Calculated properties

Formula, Space group, Theory, Polycrystalline longitudinal sound velocity [km/s], Polycrystalline transverse sound velocity [km/s], θD^el [K], experiment
WN, P63/mmc, DFT-PBEsol, 6.744, 3.910, 600.3, -
CsCl-type LaTe, -, DFT (LDA), 3.929, 2.166, 233.8, "LaTe (NaCl type, Fm-3m): Debye temperature 175 K (calorimetric, from specific heat at helium temperatures)"